Simulation summary

formula; system; functional; remark; base-10 logarithm of the rate constant for desorption of the intact molecule in s⁻¹ at 150 °C
amorphous SiO2 surface bearing 4.1 OH groups per nm²; "tricarbonyl(trimethylenemethane)ruthenium adsorbed on a full inhibitor layer of pivalic acid (bound by tBuCOOH + OH* → C5H9O2* + H2O; 2.8 per nm²), 1.45 nm² cell"; transition-state theory on rev-vdW-DF2//r2SCAN+rVV10; "not checked against measurements; one patch of a glass that a learned potential made; the slab has a lower form; with estimated vibrations"; 12.3
pristine Ru(0001); "bis(diethylamino)silane adsorbed on a full inhibitor layer of (dimethylamino)trimethylsilane (bound by SiMe3(NMe2) → SiC5H14N* + ½ H2; 1.9 per nm²), 1.57 nm² cell"; transition-state theory on optB88-vdW//r2SCAN+rVV10; "not checked against measurements; it binds more strongly between the inhibitors; with estimated vibrations"; 11.9